First-principles data

crystal	functional	remark	adsorption energy at the step's foot, from the free atom (negative if bound) [eV]
Au/Ru(0001) (single adatom, B step, triangular microfacet)	r²SCAN+rVV10	this method missed its lab check on metal adatoms; the slab's magnetism may be an artefact	-4.254
a single Ir adatom at an A step (with a square microfacet) of Os(0001)	r²SCAN+rVV10	this method missed its lab check on metal adatoms	-7.915
isolated Ag adatom at the A step of stepped Hf(0001) (square microfacet)	r²SCAN+rVV10	this method missed its lab check on metal adatoms; the program warned about an electronic state; the slab's magnetism may be an artefact	-3.810
a single Rh adatom at a close-packed step of Al(100)	r²SCAN+rVV10	this method missed its lab check on metal adatoms; the adatom is metastable, as it's lower once it enters or rearranges the surface	-6.758